Calculations on CoPdSi4 (P4/mmm) with LDA yield an atomic volume of 13.8 Å3/atom.

With PBE, we obtain for BaSr2Ru3O9 (Cmmm) (-1.5% biaxial strain in the (100) plane) an a of 5.709 angstrom, a unit cell dimension b of 16.65 angstrom, a lattice parameter c of 3.943 angstrom, a theoretical density of 6.731 g/cm3, a ⟨dNN⟩ of 2.132 angstrom and a distance from strontium to the closest atom in its first coordination shell of 2.690 angstrom.

With PBE+U, we obtain for NaAg4CrO4 (Pmmn, No. 59) a heat of formation of -0.84 eV/atom.

With PBEsol, we obtain for GaAlSb2 (R3m, No. 160) (-0.75% uniaxial strain parallel to [0001]) a ⟨ε⊥⟩ of 0.163 %.